{"compound": "amorphous HfO2 with 6.7 OH per nm²", "system": "tetrakis(dimethylamido)hafnium adsorbed on a full inhibitor layer of imidazole (bound by imidazole + OH* → C3H3N2* + H2O; 3.3 per nm²), less one molecule per cell,, 1.19 nm² cell, gas at 10 Pa", "method": "transition-state theory on r²SCAN+rVV10", "remark": "not checked against measurements; a better pose may have been missed; one patch of a glass that a learned potential made; with estimated vibrations", "base-10 logarithm of the equilibrium fractional coverage of the intact adsorbate at 250 °C, without reactions": -3.9}
{"compound": "amorphous SiO2 surface with an OH density of 4.1 nm⁻²", "system": "reaction O-H* + Ru(EtCp)2 → O-Ru(EtCp)* + EtCpH (Ru(EtCp)2 = bis(ethylcyclopentadienyl)ruthenium) at a full inhibitor layer of phenylphosphonic acid (bound by PhPO3H2 + OH* → PC6H6O3* + H2O; 3.4 per nm²), less one molecule per cell,, 1.45 nm² cell", "method": "rev-vdW-DF2//r²SCAN+rVV10", "remark": "not checked against measurements; from a constrained structure, not a true saddle; one patch of a glass that a learned potential made; the slab has a lower form", "TS energy relative to separated reactants [eV]": 1.79, "energy barrier with respect to the adsorbed state [eV]": 2.54}
{"compound": "O-covered TiN(111) (1 ML O in the sites the next N layer would occupy), 1/3 of the O carrying H", "system": "reaction O-H* + Zr(NMe2)4 → O-Zr(NMe2)3* + HNMe2 (with further changes of bonds; Zr(NMe2)4 = tetrakis(dimethylamido)zirconium), 0.93 nm² cell", "method": "optB88-vdW//r²SCAN+rVV10", "remark": "not checked against measurements; other bonds change too", "reaction energy from the separated reactants to the separated products [eV]": -3.32}
{"compound": "pristine Ru(0001)", "system": "tricarbonyl(trimethylenemethane)ruthenium adsorbed on a full inhibitor layer of 1-hexene (bound by BuCHCH2 → C6H11* + ½ H2; 4.4 per nm²), 1.57 nm² cell, gas at 10 Pa", "method": "transition-state theory on optB88-vdW//r²SCAN+rVV10", "remark": "not checked against measurements; with estimated vibrations", "base-10 logarithm of the equilibrium fractional coverage of the intact adsorbate at 250 °C, without reactions": -7.4}
{"compound": "bare W(110)", "system": "Mo(C6H6)2 adsorbed on a full inhibitor layer of aniline (bound by aniline → C6H6N* + ½ H2; 2.7 per nm²), 1.48 nm² cell", "method": "optB88-vdW//r²SCAN+rVV10", "remark": "not checked against measurements; a structure isn't fully relaxed", "molecular adsorption energy (negative if bound) [eV]": -0.89}